Calculated properties

Formula, Space group, Functional, Result
Ga₂In₈Mg, Cmmm, r2SCAN, ε_2^inter(3 eV) 4.9; ε_2^inter(5 eV) 1.2
Ag₂Cl₉PbRb₃, P3̄m1, r²SCAN+rVV10, visible transmittance T_vis at a film thickness of 10 nm 92 %; hyperbolic window width 0.00 eV; mean imaginary part of the interband dielectric function from 800 to 2500 nm 5.8
CaScTe₂, R3̄m, r²SCAN+rVV10, worst-axis resistivity scaling figure of merit ρ_0 × λ 30.6 ×10⁻¹⁶ Ω m²
AuMn₂Ti₃, P4/mmm, r2SCAN, worst-axis resistivity scaling figure of merit ρ_0 × λ 44.4 ×10⁻¹⁶ Ω m²
ZrRh2Si2, I4/mmm, r2SCAN, ⟨q_Bader⟩(Zr) 1.73 e; ⟨q_Bader⟩(Rh) -1.12 e; ⟨q_Bader⟩(Si) 0.26 e
CaMnO₆SrW, F4̄3m, r²SCAN+U, magnetic moment per atom 0.00 μ_B/atom
Ca2HfPt4Si3, P-4m2, r2SCAN, ε_2^inter(0.5 eV) 76; ε_2^inter(0.75 eV) 40; ε_2^inter(1 eV) 23; ε_2^inter(1.25 eV) 18; ε_2^inter(1.5 eV) 19; ε_2^inter(2 eV) 13
K₂MgNp₃O₁₂, P1̄, r²SCAN+U, energy above the hull (EAH) 89 meV per atom; density ρ 5.26 g/cm^3